First-principles data

Formula & Space group & Case & Method & Remark & Result \\
\hline
amorphous In-Ga-O with In:Ga = 2:1 & - & O atom (bonded to 3 In and 1 Ga; 2.89 Å from the defect) at an O vacancy holding one H (charge -1; as H on metal; the missing O was bonded to 4 In; nearest metals In at 2.1 Å, In at 2.2 Å, In at 2.3 Å, In at 2.4 Å and Ga at 2.7 Å) & LAK on r2SCAN geometries & such values missed their lab check; a learned potential made the glass; it may ionize in a larger cell; metals trap two of the electrons, and in HSE06 such forms are almost never as stable as charge +1 & NQCC C_Q for ¹⁷O -2.46 MHz \\
reactant complex of the gas-phase ligand exchange Ir(EtCp)(cod) + AlH3 → IrH(cod) + AlH2(EtCp) & - & singlet; cod: 1,5-cyclooctadiene & ωB97X-D3(BJ) & - & scissile Ir–C bond distance 2.19 Å; Mayer bond order (MBO) of the Ir–C bond cleaved during the reaction 2.02; scissile Al–H bond distance 1.61 Å; Mayer bond order (MBO) of the Al–H bond cleaved during the reaction 0.95; Ir-H internuclear distance for the bond formed in going from reactants to products 3.44 Å; Ir-H MBO (bond formed on reaction) 0.00 \\
amorphous In-Zn-O with In:Zn = 5:1 & - & In atom (bonded to 6 O; 2.76 Å from the defect) at an O vacancy holding two H (charge +2; as one H on metal and a hydroxyl; the missing O was bonded to 2 In and 1 Zn; nearest metals Zn at 1.8 Å, In at 2.2 Å, In at 2.5 Å, In at 3.4 Å and In at 3.4 Å) & HSE06 on r2SCAN geometries & such values missed their lab check, which had only other elements; a learned potential made the glass & ¹¹⁵In quadrupole coupling C_Q (eQV_zz/h) -126 MHz \\
4H-SiC & P63mc & Sc on Si's site next to a vacancy of C, 4H polytype, charge 0, spin 1/2, on the hexagonal site of C and the quasi-cubic site of Si, about Cs symmetry, nucleus: Si with 4 C at 1.88 to 1.91 Å, 3.0 Å from the atom with the most spin & DD-PBE0 on HSE06 geometries & the isotropic part lacks core polarization & A_iso(²⁹Si) -29.8 MHz; A_dip(²⁹Si) (A∥ = A_iso + 2A_dip) -3.36 MHz \\
reaction HI* → H* + I* on Ni-terminated δ-Ni2Si(100) (axes b < a < c) precovered with 6.7 I per nm² & - & slab cell with a surface area of 1.05 nm² & optB88-vdW//rev-vdW-DF2 & not checked against measurements & reaction energy at infinite separation of the adsorbed species -0.53 eV \\
an As dangling bond (backed by one As, one Ga and one In) with Se in place of the As near the interface of Al2O3 on As-terminated In0.5Ga0.5As(001) & - & 0.9 Å into the In0.5Ga0.5As from interface 1, the upper As-terminated (001) face of In0.5Ga0.5As against Al2O3 & DFT (r2SCAN) & one site in one model; shallow levels aren't counted & thermodynamically stable charge state for all Fermi levels in the In0.5Ga0.5As gap 0.00 e \\
substitutional N on an O site near the amorphous Al2O3/amorphous InGa3Zn2O8 interface & - & d = 0.7 Å from interface 1 into a-Al2O3, local coordination 3 × Al & hybrid DFT (HSE06) & one site in one model; includes a wider rearrangement of the stack; not converged with the cell's size; an unsure charge correction; this method missed its lab check & defect level (+4/+1) above E_V of a-Al2O3 1.19 eV; E_CBM(a-Al2O3) − ε(+4/+1) 4.25 eV \\
(101) face of alpha-cristobalite SiO2 with 2.4 O-bound trimethylsilyl groups and 2.4 OH groups per square nanometre & - & C atom (in a molecule with no bond to the surface; bonded to 3 H and O; one of 3 alike) of intact adsorbed Si(nPr)(OMe)3, surface concentration Γ = 0.61 nm⁻² & PBEsol ΔSCF on r2SCAN+rVV10 geometries & not checked against measurements; one of several forms of this termination & core-level C 1s binding-energy shift (relative to C bonded to 3 H and O in gaseous Si(nPr)(OMe)3, a mean over 3 such atoms) -1.00 eV \\
ordered Hf0.5Zr0.5O2 & Pc & pair made of Ta on the Hf site and Mg on the Hf site, polar orthorhombic phase, Hf and Zr in alternate (001) planes, charge -2, spin 1/2, about C1 symmetry, nucleus: Mg with 6 O at 2.07 to 2.30 Å, part of the defect, 3.59 Å from the atom with the most spin & PBEsol on HSE06 geometries & - & Voronoi spin population of the atom 0.000 electrons \\
I loss from adsorbed AlI3 to give AlI2* and I* on the Al/Ir termination of IrAl(110) in the presence of preadsorbed Ir (15.6 atoms nm⁻²) & - & slab cell with a surface area of 1.02 nm² & harmonic transition-state theory on RPBE//rev-vdW-DF2 & may be too fast, as any rise to the separated fragments isn't counted & log10 of the reactive sticking coefficient at 300 °C 0.0 \\
reaction HF* → F* + H* on Si-terminated NbSi2(10-12) precovered with 16.3 F per nm² & - & slab cell with a surface area of 1.53 nm² & harmonic transition-state theory on optB88-vdW//rev-vdW-DF2 & the same calculation in rev-vdW-DF2 missed its lab check on clean surfaces' barriers; the layer has a lower arrangement that the search missed; the barrier may be too high, as the path starts above the reactants' lowest state; the surface itself rearranges; the layer rearranges into a higher form than its reference, and a lower one may exist; may include a further rebuilding of the surface & log10 of the probability of reaction per impinging gas molecule at 300 °C, provided the layer does not block it -10.8 \\
a single Zn adatom at a B step (with a triangular microfacet) of Ag(111) & - & - & transition-state theory on RPBE with r2SCAN+rVV10's prefactor & the same calculation in r2SCAN+rVV10 missed its lab check on barriers; only a scale, as the barrier is under 3 kT & periphery-diffusion hopping rate per path along the foot of the step at 400 °C 1.1e+11 s⁻¹ \\
amorphous Ga-Zn-O with Ga:Zn = 2:1 & - & O atom (bonded to 2 Ga and 1 Zn; 3.03 Å from the defect) at interstitial H (charge -1; as H on metal; nearest metals Ga at 1.5 Å, Zn at 2.2 Å, Ga at 2.7 Å, Ga at 3.2 Å and Zn at 3.7 Å) & LAK on r2SCAN geometries & such values missed their lab check; a learned potential made the glass; usually not the lowest form at this charge & NQCC C_Q for ¹⁷O 3.58 MHz \\
the reaction cyclo[CH(O)CHCHCHCH]* → CHCHCHCHCHO* on Pt(111) & - & - & r2SCAN+rVV10//rev-vdW-DF2 & the same calculation in rev-vdW-DF2 missed its lab check & energy barrier for the surface reaction from the adsorbed initial state 0.92 eV \\
bare (100) face of TiN & - & surface N atom (bonded to 5 Ti, and to W of the adsorbate; level with the adsorbate-free surface's top heavy atom) beside intact adsorbed WCl5, surface concentration Γ = 0.86 nm⁻² & r2SCAN ΔSCF on r2SCAN+rVV10 geometries & its lab check passed, but had no case like this & N 1s core-level binding energy (CLBE, Fermi-level reference, aligned to one measured peak) 397.78 eV; N 1s CLS relative to the substrate component 0.56 eV; N 1s BE shift from the substrate line (initial-state part only) 0.60 eV; final-state contribution to the N 1s core-level shift relative to the substrate peak -0.04 eV \\
surface-chlorinated monoclinic HfO2(-111) (Cl coverage: 9.2 atoms/nm²) & - & ligand transfer Cl* + Hdmae → dmae* + HCl (dmae = 2-dimethylaminoethoxide), which hands dmae to a top Hf atom (originally bonded to 4 O and 3 Cl), 1.31 nm² slab cell & ωB97M-V//r2SCAN+rVV10 & r2SCAN+rVV10 missed its lab check on barriers; a far lower form of the product probably exists; a lower path may exist; includes the strain of a crowded layer & backward barrier from the adsorbed product state 1.88 eV \\
wurtzite BeO & P63mc & La on Be's site, charge +1, no free-carrier scattering, 1e20 defects/cm³ & r2SCAN + T-matrix and Boltzmann transport & this method missed its lab check on dopants that give free carriers; the defect's scattering is probably a little low & avg. phonon-defect scattering rate (ΔIFC only, f = 3 THz) 6.3 ns⁻¹; avg. phonon-defect scattering rate (ΔIFC only, f = 4 THz) 31 ns⁻¹; avg. phonon-defect scattering rate (ΔIFC only, f = 6 THz) 290 ns⁻¹; avg. phonon-defect scattering rate (ΔIFC only, f = 8 THz) 210 ns⁻¹; avg. phonon-defect scattering rate (ΔIFC only, f = 12 THz) 150 ns⁻¹; avg. phonon-defect scattering rate (ΔIFC only, f = 16 THz) 170 ns⁻¹ \\
cubic BN (F-43m) with S at 1.56% of the N positions and a dopant density of 1.3 × 10²¹ /cm³ & - & periodic neutral impurities, r2SCAN lattice of the undoped host, spin-orbit coupling neglected & DFT (r2SCAN) & not checked against measurements & energy of the lowest split conduction-band-edge level in the doped crystal relative to the undoped edge -0.173 eV; spectral weight of the lowest level of the split conduction band edge 33 %; doping-induced energy shift of the second level from the bottom of the split CB edge manifold -0.127 eV; spectral weight of the second-lowest level formed by splitting of the conduction band edge E_c 66 % \\
wurtzite AlN & P63mc & pair made of Ge on the Al site and Ca on the Al site, charge -1, spin 1/2, about C1 symmetry, nucleus: Ge with 4 N at 1.88 to 2.01 Å, part of the defect and with the most spin & hybrid DFT (HSE06) & this charge is never the stable one & ⁷³Ge NQCC (eQV_zz/h) 49.1 MHz; asymmetry parameter η 0.44; Voronoi spin population of the atom 0.286 electrons; site-projected net spin of s character (PAW sphere) 0.127 electrons; p contribution to the site's PAW-sphere spin magnetisation 0.055 electrons; d-orbital spin population in the atom's PAW sphere 0.014 electrons \\
amorphous Ga-Zn-O with Ga:Zn = 1:5 & - & Ga atom (bonded to 4 O; 3.61 Å from the defect) at an O vacancy (charge 0; the missing O was bonded to 4 Zn; nearest metals Zn at 1.5 Å, Zn at 1.7 Å, Zn at 2.4 Å, Zn at 2.9 Å and Zn at 3.0 Å) & LAK on r2SCAN geometries & such values missed their lab check; a learned potential made the glass; includes a lasting rearrangement of the glass & C_Q(⁷¹Ga) 12.7 MHz \\
amorphous tin zinc oxide (Sn:Zn = 1:2 in atomic ratio) with interstitial hydrogen & - & simulation cell of 154 atoms, sample ID 1 & HSE06 (relaxed in HSE06) + transition-state theory with r2SCAN prefactors & a learned potential made the glass; the activation energy is too high, to judge by measurements on In-Ga-Zn oxides & base-10 logarithm of the defect diffusivity in cm²/s at 100 °C in the +1 charge state -18.4; base-10 logarithm of the defect diffusivity in cm²/s at 200 °C in the +1 charge state -15.1; base-10 logarithm of the defect diffusivity in cm²/s at 300 °C in the +1 charge state -13.0; base-10 logarithm of the defect diffusivity in cm²/s at 400 °C in the +1 charge state -11.5 \\
Zn(C5H7O2)(H2O)4+ + C5H7O2- = Zn(C5H7O2)2(H2O)2 + 2 H2O (in aqueous solution) & - & ligand, in any protonation state: acetylacetonate & PBE0-D3(BJ)/SMD//B3LYP-D4 with 12 explicit outer waters & the same calculation in ωB97M-V/SMD missed its lab check; the method's mean absolute error on like measurements is 3.3 log units & log K for binding at 25 °C 5.9 \\
AbC AcB-stacked antiparallel heterobilayer of CdI2-type ZnBr2 (top) and SnSe2 (bottom) & - & site letters run upward, cations lowercase and anions uppercase, layers constrained to equal in-plane lattice constants & HSE06-D3(BJ) on r2SCAN+rVV10 geometries & not checked against measurements & dipole potential step (upper vacuum relative to lower vacuum) 85.6 mV \\
a regular Al-O bond near the interface of amorphous Al2O3 on monolayer WSe2 & - & 1.8 Å into the amorphous Al2O3 from interface 1, total charge 0, reaction: among the atoms of Al-O + HF, a step that breaks Al-O and O-H and forms Al-F and O-H & r2SCAN+rVV10 & one path at one site in one model; a more direct path may be much lower; may include a change elsewhere in the stack; the top is that of the reactants' approach, before the bond breaks; not checked against measurements & E_a (forward) 0.67 eV; reverse barrier 0.10 eV \\